First-principles data

Formula; Space group; Theory; Calculated band gap [eV]
AlInTe₂S; Cm, no. 8; HSE06+D3(BJ); 1.06
AgGdSi; P6̄2m, no. 189; r²SCAN; 0.00